Calculated properties

We ran DFT-PBEsol on ordered Mg0.2Zn0.2Cd0.6Te (space group P1) and found that its speed of sound (shear waves, polycrystal) is 1.664 km/s, its Debye temperature (elastic) is 174.0 K and its direction-averaged hole mass mh (harmonic mean) is 0.206 mₑ.

We ran DFT-PBEsol on intermetallic MnCo2Al4 (space group R-3m) (remark: not the ground state) and found that its speed of sound (shear waves, polycrystal) is 4.089 km/s and its Debye temperature (elastic) is 574.7 K.

We ran DFT-r2SCAN on AlGa3O6 (space group Cm) and found that its speed of sound (shear waves, polycrystal) is 4.021 km/s and its Debye temperature (elastic) is 614.0 K.

We ran DFT-PBEsol on ordered Cd0.75Hg0.25S0.25Se0.25Te0.5 (space group Cm) and found that its speed of sound (shear waves, polycrystal) is 1.503 km/s and its Debye temperature (elastic) is 161.8 K.

When ordered Zn0.5Hg0.5Se (space group Cm) is calculated with DFT-PBEsol, the speed of sound (shear waves, polycrystal) is 1.666 km/s and the Debye temperature (elastic) is 189.6 K.

When MgAu2SiSe2Te2 (space group C2) is calculated with DFT-PBEsol, the speed of sound (shear waves, polycrystal) is 1.276 km/s and the Debye temperature (elastic) is 143.2 K.

When Cu6SnWSe7S (space group R3m) is calculated with DFT-PBEsol, the speed of sound (shear waves, polycrystal) is 1.895 km/s and the Debye temperature (elastic) is 227.8 K.

When intermetallic Lu2CoNi3 (space group R-3m) is calculated with DFT-HSE06, the speed of sound (shear waves, polycrystal) is 1.499 km/s and the Debye temperature (elastic) is 203.8 K.